| Compound | Space group | Method | Remark | Result | experiment |
|---|---|---|---|---|---|
| ordered In$_{0.5}$Ga$_{0.5}$S | I4/mcm | HSE06 | - | calculated band gap 0.5 eV | - |
| VOCl$_2$Br | C2/m | DD-RSH-CAM | - | calculated band gap 2.2 eV | - |
| Ca$_3$Zn$_3$BiAs$_2$H$_3$ | R3 | WC | doubtful: it includes the strain energy of another functional's geometry | energy of formation -0.6 eV per atom | - |
| Ti$_3$Mo | Amm2 | PBEsol | - | Poisson's ratio (Hill average) 0.368; longitudinal speed of sound in a polycrystal 5.601 km/s; transverse speed of sound in a polycrystal 2.560 km/s; elastic Debye temperature 340.0 K | Ti0.75Mo0.25 (alloy, bcc (β), Im-3m): Debye temperature = 320 K (calorimetric, low-temperature specific heat) |
| ordered Ta$_{0.75}$Nb$_{0.25}$N | P$\bar{6}$m2 | PBEsol | - | bulk modulus 357 GPa | - |
| Ge$_3$La$_2$S$_6$ | R3m | vdW-DF2 | doubtful: it includes the strain energy of another functional's geometry | energy of formation -1.1 eV per atom | - |
| In3AlGa2P6 | C2/m | PET-OMAD-S (machine-learned potential) | - | elastic Debye temperature 373.6 K | - |
| Na5HBr3F | Cm | PBEsol | - | lowest optical phonon at the zone centre (negative if imaginary) 39.42 cm⁻¹; mean electronic relative permittivity 2.817; long-wavelength refractive index (mean over directions) 1.678 | - |